Simulation summary

α-cristobalite SiO2(101) with 4.9 single silanols per nm², O atom (in C6H17N2OZr; bonded to H and Zr; accepting an H bond from O) of the adsorbed product of the step O-Zr(NEtMe)3* + H2O → O-Zr(NEtMe)2(OH)* + HNEtMe (earlier: Zr(NEtMe)4 binds at O-H and loses NEtMe as HNEtMe), coverage 0.61 per nm² by PBEsol ΔSCF on r²SCAN+rVV10 geometries (remark: not checked against measurements; the product may have lower forms) => O 1s chemical shift referenced to the oxygen atom bonded to 2 H in the free H2O molecule -2.90 eV
TiN(111), with a full layer of O in the places of the next N, and H on one O in three versus methylated amorphous SiO2 (a model of SiOCH), with 2.8 Si-CH3 and 1.4 OH per nm², initial uptake of bis(ethylcyclopentadienyl)ruthenium after the inhibitor (dimethylamino)trimethylsilane (100 Pa; a layer with a one-molecule gap in each cell wherever it stays, which leaves SiOCH with none), precursor pressure of 10 Pa by transition-state theory on rev-vdW-DF2//r²SCAN+rVV10 (no better than guessing on published processes) (remark: this method missed its lab check on sticking probabilities; first steps on ideal surfaces, not a film's selectivity; one patch of a glass that a learned potential made; the slab may have a lower form; this approach missed its lab check on selectivity; uptake on SiOCH may be too high; uptake on oxidised TiN is rough) => decades of uptake selectivity, oxidised TiN over SiOCH, at 250 °C 2.3, decades of uptake selectivity, oxidised TiN over SiOCH, at 350 °C 1.3
Rh(CH2CHCH2)2(CH2CCH2) dissociation into Rh(CH2CHCH2)2 and CH2CCH2 on the Si-terminated (011) surface of MnP-type RhSi (lattice axes b < a < c) by harmonic transition-state theory on optB88-vdW//rev-vdW-DF2 (remark: the same calculation in rev-vdW-DF2 missed its lab check on barriers) => log10 of the rate constant of the forward reaction in s⁻¹ at 200 °C 4.1, log10 of the rate constant of the forward reaction in s⁻¹ at 300 °C 5.5, log10 of the rate constant of the forward reaction in s⁻¹ at 400 °C 6.6, log10 of the reverse rate constant in s⁻¹ at 300 °C, per site at unit coverages 1.1
splitting of chemisorbed CHNH into adsorbed HCN and a hydrogen adatom on Si-terminated NiSi2(111) by harmonic transition-state theory on RPBE//rev-vdW-DF2 => log10 of the rate constant of the forward reaction in s⁻¹ at 200 °C -2.7, log10 of the rate constant of the forward reaction in s⁻¹ at 300 °C 0.0, log10 of the rate constant of the forward reaction in s⁻¹ at 400 °C 1.9, log10 of the reverse rate constant in s⁻¹ at 300 °C, per site at unit coverages 0.9
vacancy-compensated Be-doped HfO2 (monoclinic, P21/c) with 9.38% Be on cation sites and 4.69% vacancies on O sites, fully relaxed Hf29Be3O61 supercell, one special quasi-random structure by HSE06 on r²SCAN+rVV10 geometries (remark: not checked against measurements) => calculated band-gap energy (counting any defect levels) 5.23 eV
gas-phase reaction GaEt3 → GaEt2 + Et by a collision-limit estimate on CCSD(T)//PBE0-D3(BJ) (remark: not checked against measurements) => common logarithm of an upper bound on the high-pressure-limit rate constant in s⁻¹ at 200 °C -12.9, common logarithm of an upper bound on the high-pressure-limit rate constant in s⁻¹ at 300 °C -7.2, common logarithm of an upper bound on the high-pressure-limit rate constant in s⁻¹ at 400 °C -3.1
single gas-phase pair of neutral Br and Sr atoms, interaction energy as a fraction of the bare internuclear repulsion, lowest state identified by scalar-relativistic r²SCAN (remark: not checked against measurements) => screening function χ at an internuclear separation of 2.2 Å -0.000247, screening function χ at an internuclear separation of 2.4 Å -0.000448
N2_ads on rhodium (111) by optB88-vdW//rev-vdW-DF2 (remark: the same calculation in rev-vdW-DF2 missed its lab check) => adsorption energy, with more negative values meaning stronger binding -0.63 eV, ΔE_f [NH3(g)/H2(g) reference] 0.92 eV
gas-phase reaction Hf(CH3O)3Cp + Si(NH2)4 → Hf(CH3O)3(NH2) + Si(NH2)3(cyclo[CHCHCHCHCH]), second reactant: a molecular model of an amino group; surface modeled: silicon nitride by PBE0-D3(BJ)//ωB97X-D3(BJ) (remark: not checked against measurements; another of the model's groups binds in the highest saddle, which may lie too low) => singlet TS enthalpy at 298 K with respect to the isolated reactants (step 2 of 2) 85.9 kJ mol⁻¹
conversion of the ring species cyclo[C(CH2CH3)CH2CH2CH2CH2CH2]* to cyclo[C(CH2CH3)CH2CH2CH2CH2CH]* with release of H* onto Mo(110) by rev-vdW-DF2 => length of the breaking C-H bond in the transition state 1.49 Å, abs(ν_imag) at the TS, rigid slab 754 cm^-1, Bader charge on the adsorbate in the transition state (net) -0.52 e, change in forward activation energy on including zero-point energy -0.11 eV
layered hexagonal phase of Al0.75Sc0.25N with a lanthanum cation fraction of 16.7%, constrained to stay flat, wz (0001) in-plane lattice, ε_∥ = 0%, 1 SQS, Al28Sc12La8N48 by r2SCAN (remark: not checked against measurements) => total energy difference with respect to the wurtzite-phase film 308.1 meV per formula unit
free-standing (011) slab of polar orthorhombic (Pca21) ZrO2 with 8 cation layers, c as polar axis, both surfaces NH-substituted (1 NH for 1 O per 38 Å² on each), P+ and P− faces as cut by r²SCAN+rVV10 (remark: not checked against measurements; the film left that phase as it relaxed, and what it became depends on the search) => relaxation of the metal-layer spacing d_1,2 compared with the bulk crystal (first layer on the positive side of the polarization) -34.6 %, relaxation of the metal-layer spacing d_2,3 compared with the bulk crystal (first layer on the positive side of the polarization) 38.8 %, relaxation of the metal-layer spacing d_3,4 compared with the bulk crystal (first layer on the positive side of the polarization) -28.2 %, relaxation of the metal-layer spacing d_4,5 compared with the bulk crystal (first layer on the positive side of the polarization) 34.1 %, relaxation of the metal-layer spacing d_5,6 compared with the bulk crystal (first layer on the positive side of the polarization) -28.2 %, relaxation of the metal-layer spacing d_6,7 compared with the bulk crystal (first layer on the positive side of the polarization) 38.8 %
rutile cell of 12 TiO2 formula units with 2 Ti replaced with La and 1 O atom removed, lowest in energy of the configurations sampled, zero-stress P1 structure, undistorted rutile axes a ≤ b, monodomain at 0 K with strain held fixed by r²SCAN+rVV10 with PBEsol's Born charges and ε∞ (remark: this method missed its lab check; the rutile cell is probably only metastable; the rutile cell is partly reconstructed; the rutile cell can't hold a distortion that may lower it; the cell is polar, so this may be a frozen ferroelectric's response; undoped rutile TiO2 comes out much too soft) => differential permittivity along b averaged over fields from −1 to +1 MV/cm 63.2, field-induced polarization at 1 MV/cm along the b axis, for the stiffer field polarity 5.34 μC/cm2, W_st (1 MV/cm, E ∥ b, stiffer sense) 2.62 J/cm³, ΔP_b from 0 to 1 MV/cm (E ∥ b, softer sense) 5.67 μC/cm2, energy storage density at 1 MV/cm along b, in the softer direction 2.82 J/cm³
wurtzite AlN with Sc on 25% of the cation sites, (0001) film at +1% biaxial strain, one quasi-random Al36Sc12N48 cell by r²SCAN+rVV10 => calculated density 3.336 g/cm3, effective polar phonon frequency normal to the c axis 616 cm^-1, effective polar optical phonon frequency parallel to the c axis 499 cm^-1
amorphous Ta2O5 with 4.7 OH per 100 Å² of surface, reaction O-H* + Mo(NMe2)4 → O-Mo(NMe2)3* + HNMe2 (with further changes of bonds; Mo(NMe2)4 = tetrakis(dimethylamido)molybdenum), cell footprint 1.27 nm² by rev-vdW-DF2//r²SCAN+rVV10 (remark: not checked against measurements; one patch of a glass that a learned potential made; other bonds change too; the path was followed in a higher electronic state; the slab has a lower form) => reaction energy to the adsorbed products, relative to the separated reactants -2.83 eV, energy of desorption of the volatile product 0.81 eV
gas-phase dissociation AlMe(nBu) → AlMe + nBu by PBE0-D3(BJ)//ωB97X-D3(BJ) (remark: not checked against measurements) => ΔE_diss(0 K) 1.77 eV
dissociation of CH3* into CH2* and H* on the Si-terminated HfSi(210) surface (lattice parameters b < c < a) by RPBE//rev-vdW-DF2 (remark: not checked against measurements) => reaction energy with each species adsorbed separately -0.04 eV
SiCl2N(C(CH3)(NCH(CH3)2))(CH(CH3)2) adsorbed on Ni/Si-terminated NiSi(111) by RPBE//rev-vdW-DF2 (remark: the same calculation in rev-vdW-DF2 missed its lab check) => formation energy against CH4(g), NH3(g), SiH4(g), HCl(g) and H2(g) 6.87 eV
trivalent silicon defect bonded to three oxygen atoms near the interface of SiO2 on the polar faces of 4H-SiC, 4.6 Å into the amorphous SiO2 from interface 1, the Si face, (0001), of 4H-SiC against SiO2, total charge 0, reaction: Si-Cl + H2O → Si-OH + HCl by RPBE + transition-state theory with a kT/h prefactor (remark: one path at one site in one model; an end point may not be fully relaxed; a higher saddle may be missing; not checked against measurements) => log10 of the zero-point-energy-corrected forward reaction frequency in Hz (s⁻¹) at 125 °C -1.1, log10 of the zero-point-energy-corrected forward reaction frequency in Hz (s⁻¹) at 400 °C 4.8
amorphous Al2O3 with 7.2 OH per nm², reaction O-H* + PH2(tBu) → O-PH2* + isobutane (PH2(tBu) = (tert-butyl)phosphine), 1.11 nm² cell, gas at 10 Pa by transition-state theory on rev-vdW-DF2//r²SCAN+rVV10 (remark: this method missed its lab check on sticking probabilities; one patch of a glass that a learned potential made; other bonds change too; the slab has a lower form; with estimated vibrations) => common logarithm of the forward reaction rate coefficient (per second, from the adsorbed state) at 250 °C -13.7
sinoite (disilicon dinitride oxide), Si-site Cu, charge 0, spin 3/2, about C1 symmetry, nucleus: Si with 1 O at 1.61 Å and 3 N at 1.71 to 1.77 Å, 3.16 Å from the atom with the most spin by DD-PBE0 on HSE06 geometries (remark: the isotropic part lacks core polarization) => ²⁹Si Fermi contact term 8.87 MHz, anisotropic ²⁹Si hyperfine constant b (A∥ = a + 2b) -0.36 MHz
B4-type AlN with 8.33% of its cation sites occupied by Y, columnar dopant ordering along the c axis, mechanically free, Al44Y4N48 cell, lowest of the unconstrained pathways found for reversing the polarization of 48 formula units by HSE06 on r²SCAN+rVV10 geometries => calculated band-gap energy (at the transition state) 4.67 eV
Al2Lu in Fd-3m, native Lu interstitial by r²SCAN + transition-state theory with r²SCAN vibrations (remark: this method missed its lab check on diffusion in compounds; its lowest form is Lu on Al's site plus Al interstitial; a lower path may exist) => log10(D_defect / cm² s⁻¹) at 300 °C -16.4
gaseous In(thd)3, thd: 2,2,6,6-tetramethyl-3,5-heptanedionato by PBE0-D3(BJ) => shortest center-to-ligand In-O distance 2.123 Å, longest In–O coordination distance at the In center 2.144 Å, IAO net atomic charge on the central indium atom 1.35 e, q(In) of the central atom from Bader analysis 2.09 e
gas-phase ion-pair formation e⁻ + HfCp(OH)3 → Hf(OH)3⁺ + Cp⁻ + e⁻ by r²SCAN-D4//ωB97X-D3(BJ) (remark: not checked against measurements) => thermochemical threshold at 0 K 8.73 eV
Si2N2O on Si(001), Si dangling bond (backed by three Si, a centre of the Pb family) near the interface, 0.8 Å into the Si from interface 1, total charge 0, reaction: Si-H → H in one of that atom's back bonds by HISS (remark: one path at one site in one model; the products have a lower arrangement; the same calculation in HSE06 missed its lab check) => E_TS − E_FS 0.09 eV, energy of reaction (final minus initial state) 1.81 eV
dissociation of adsorbed CH3C(CH2)OH into adsorbed CH2C(CH2)OH and H on Ni(111) by optB88-vdW//rev-vdW-DF2 (remark: the same calculation in rev-vdW-DF2 missed its lab check) => energy barrier for the surface reaction from the adsorbed initial state 0.78 eV, energy of the activated complex relative to the reactant in the gas phase -0.28 eV
tellurantimony (antimony tritelluride), interstitial B atom by HSE06 (remark: a lower state may be missing; this method missed its lab check) => lower limit of the stable charge states 0.00 e
polar orthorhombic HfO2 (space group 29) with cation-site Co at 9.38% and compensating O vacancies on 4.69% of the O sublattice, fully relaxed Hf29Co3O61 supercell, one special quasi-random structure by r2SCAN (remark: not checked against measurements) => B_VRH 201 GPa, shear modulus (Voigt–Reuss–Hill average) 90 GPa
OC(O)C(O)O_ad → 2 CO2_ad on Cu(111) by r²SCAN+rVV10//rev-vdW-DF2 (remark: not checked against measurements) => reaction energy with each species adsorbed separately -0.42 eV
gaseous InH2(NH3), name: amminedihydridoindium by ωB97X-D3(BJ) => distance from the indium centre to a ligand hydrogen atom 1.754 Å, In-N internuclear distance 2.428 Å, bond angle ∠(H–In–H) 120 °, angle between the In–H and In–N bonds 94 °
c-elemental silicon, interstitial Cd atom, net spin moment: 1 μB for charge +1, 0 μB for charge 0, metastable defect configuration for charge +1 by DD-r²SCAN (remark: one charge is never the lowest (negative U); one vibration describes it poorly; such barriers missed their lab check, and real ones can be far lower) => classical barrier for hole capture at charge state 0 (configuration-coordinate diagram) 0.17 eV